First-principles data

baddeleyite-type HfO2, tantalum interstitial defect, charge 0, spin 1/2, about C1 symmetry, nucleus: Hf with 7 O at 2.04 to 2.26 Å, 3.78 Å from the atom with the most spin by hybrid DFT (HSE06) (remark: hardly checked against measurements for such a metal; the orbital term is left out, and may be large; the isotropic part lacks core polarization) -> smallest-magnitude principal value of the ¹⁷⁷Hf hyperfine tensor 9.13 MHz, ¹⁷⁷Hf A-tensor eigenvalue of intermediate magnitude 9.28 MHz, hafnium-177 hyperfine interaction tensor eigenvalue farthest from zero 10.2 MHz
ZrHfO4 [Pc], nitrogen substitutional on oxygen, polar orthorhombic phase, Hf and Zr in alternate (001) planes, charge +2, spin 1/2, on the O site with 2 Hf and 1 Zr at a mean 2.11 Å, about C1 symmetry, nucleus: Hf with 7 O at 2.07 to 2.28 Å, 3.1 Å from the atom with the most spin by hybrid DFT (HSE06) (remark: the isotropic part lacks core polarization) -> smallest-magnitude principal value of the ¹⁷⁷Hf hyperfine tensor 18.7 MHz, ¹⁷⁷Hf A-tensor eigenvalue of intermediate magnitude 18.9 MHz, hafnium-177 hyperfine interaction tensor eigenvalue farthest from zero 25.9 MHz
zircon-type HfSiO4, hydrogen interstitial defect, charge 0, spin 1/2, about C2 symmetry, nucleus: Hf with 8 O at 2.11 to 2.26 Å, 3.23 Å from the atom with the most spin, mean of 2 alike by hybrid DFT (HSE06) (remark: this charge is never the stable one; the isotropic part lacks core polarization) -> smallest-magnitude principal value of the ¹⁷⁷Hf hyperfine tensor -2.37 MHz, ¹⁷⁷Hf A-tensor eigenvalue of intermediate magnitude -2.94 MHz, hafnium-177 hyperfine interaction tensor eigenvalue farthest from zero -2.99 MHz